{"formula": "MoCu2Br6", "case": "Cl_Br in a sheet, substitution level 1/24", "xc": "r²SCAN", "vacuum work function [eV]": 5.9}
{"formula": "Cu3RhMg4", "sg": "P4/mmm", "xc": "MS-PBEl", "D(E) averaged from about 0.4 eV below to about 0.4 eV above E_F [states/eV per atom]": 0.391}
{"formula": "LaUAs2", "sg": "P4/mmm", "case": "(110) surface, 8.8 Å film", "xc": "SevenNet-0 (machine-learned potential)", "γ_surf [J m-2]": 0.6}
{"formula": "FeAlY2I2", "sg": "Cm", "xc": "r2SCAN+D3(BJ)", "D(E) averaged from about 0.4 eV below to about 0.4 eV above E_F [states/eV per atom]": 0.472, "electron spin polarization in an energy window around E_F [%]": -3.17, "largest on-site spin moment [μB]": 2.196}